DFT results

Formula  Space group  Functional  Remark  Result  observed
MgTlBi  F-43m  DFT (PBEsol)  -  Poisson's ratio (Hill average) 0.306; longitudinal speed of sound in a polycrystal 2.703 km/s; transverse speed of sound in a polycrystal 1.428 km/s; elastic Debye temperature 154.1 K  -
rock-salt YSb  Fm$\bar{3}$m  DFT-LDA  -  Poisson's ratio (Hill average) 0.265; longitudinal speed of sound in a polycrystal 4.398 km/s; transverse speed of sound in a polycrystal 2.487 km/s; elastic Debye temperature 271.4 K  -
galena (PbS)  -  DFT (PBEsol)  -  Poisson's ratio (Hill average) 0.271; longitudinal speed of sound in a polycrystal 3.640 km/s; transverse speed of sound in a polycrystal 2.040 km/s; elastic Debye temperature 228.8 K  Poisson's ratio 0.28 (galena, isotropic mean value for mineral), longitudinal speed of sound 3.77 km/s (galena), transverse speed of sound 1910 m/s, or 1.91 km/s (NaCl type), Debye temperature 227 K (200 K, calorimetric)
TiAu$_{2}$Al  Fm$\bar{3}$m  DFT (PBEsol)  -  Poisson's ratio (Hill average) 0.410  -
CaGeF$_{6}$  Fm$\bar{3}$m  DFT-LDA  -  Poisson's ratio (Hill average) 0.339  -
elpasolite Cs2KAlF6  Fm-3m  DFT (r2SCAN)  -  Poisson's ratio (Hill average) 0.285; longitudinal speed of sound in a polycrystal 4.120 km/s; transverse speed of sound in a polycrystal 2.260 km/s; elastic Debye temperature 289.5 K  -
HfTa$_{3}$CN$_{3}$  Pm$\bar{3}$m  DFT (r2SCAN)  -  Poisson's ratio (Hill average) 0.287; longitudinal speed of sound in a polycrystal 6.149 km/s; transverse speed of sound in a polycrystal 3.362 km/s; elastic Debye temperature 502.3 K  -
cubic perovskite BaSiO3  Pm-3m  DFT (PBEsol)  -  Poisson's ratio (Hill average) 0.222; longitudinal speed of sound in a polycrystal 7.629 km/s; transverse speed of sound in a polycrystal 4.560 km/s; elastic Debye temperature 680.5 K  -
α-quartz SiO$_{2}$  -  DFT (PBEsol)  doubtful: two programs disagree under PBEsol  Poisson's ratio (Hill average) 0.037  Poisson's ratio 0.084 (alpha quartz)
TiMoAl$_{2}$  Imm2  DFT (PBEsol)  -  Poisson's ratio (Hill average) 0.327; longitudinal speed of sound in a polycrystal 6.461 km/s; transverse speed of sound in a polycrystal 3.274 km/s; elastic Debye temperature 440.1 K  -
double perovskite Ba$_{2}$ScNbO$_{6}$  -  DFT (PBEsol)  -  Poisson's ratio (Hill average) 0.245; longitudinal speed of sound in a polycrystal 6.905 km/s; transverse speed of sound in a polycrystal 4.014 km/s; elastic Debye temperature 553.0 K  -
La$_{2}$Rh$_{6}$BC  Fm$\bar{3}$m  DFT (r2SCAN)  -  Poisson's ratio (Hill average) 0.351; longitudinal speed of sound in a polycrystal 5.156 km/s; transverse speed of sound in a polycrystal 2.469 km/s; elastic Debye temperature 333.0 K  -
MgNbCu4  F-43m  DFT (PBEsol)  -  Poisson's ratio (Hill average) 0.307; longitudinal speed of sound in a polycrystal 5.518 km/s; transverse speed of sound in a polycrystal 2.910 km/s; elastic Debye temperature 407.0 K  -
MoIr7  Fm-3m  DFT (PBEsol)  -  Poisson's ratio (Hill average) 0.238; longitudinal speed of sound in a polycrystal 5.739 km/s; transverse speed of sound in a polycrystal 3.363 km/s; elastic Debye temperature 459.1 K  -
Pb2AlNbO6  Fm-3m  SevenNet-l3i5 (machine-learned potential)  -  Poisson's ratio (Hill average) 0.299; longitudinal speed of sound in a polycrystal 5.718 km/s; transverse speed of sound in a polycrystal 3.059 km/s; elastic Debye temperature 438.1 K  -
rock-salt YP  -  PET-OMAD-S (machine-learned potential)  -  Poisson's ratio (Hill average) 0.245; longitudinal speed of sound in a polycrystal 6.125 km/s; transverse speed of sound in a polycrystal 3.561 km/s; elastic Debye temperature 419.9 K  -